Simulation summary

Q: What does HSE06 hybrid DFT give for the point defect Pb_{Y} in rhombohedral yttrium oxide fluoride?
A: The d_min(Pb–O), q = +1 is 2.07 Å, the Δr(Pb) from the lattice site, q = +1 is 0.12 Å, the d_min(Pb–O), q = -1 is 2.38 Å and the Δr(Pb) from the lattice site, q = -1 is 0.01 Å.

Task: estimate the DD-RSH-CAM result for the point defect Pb_{Ti} in rutile titania.
Answer: d_min(Pb–O), q = 0 2.11 Å, Δr(Pb) from the lattice site, q = 0 0.00 Å, d_min(Pb–O), q = -2 2.27 Å and Δr(Pb) from the lattice site, q = -2 0.01 Å